Compound, Space group, Case, Functional, Remark, Formation energy at the VBM for charge state +2 [eV], Formation energy at the VBM for charge state +1 [eV], Formation energy at the VBM for charge state 0 [eV], Formation energy at the VBM for charge state -1 [eV], Formation energy at the VBM for charge state -2 [eV], Formation energy at the VBM for charge state -3 [eV]
Mg₃Si₆P₈, P4₃32, "Si vacancy defect (Vac(Si)), at the chemical potential limit most favorable to the defect", r2SCAN with HSE06 band edges, further charges may be stable, 0.55, 0.94, 1.75, 4.05, 5.86, 8.88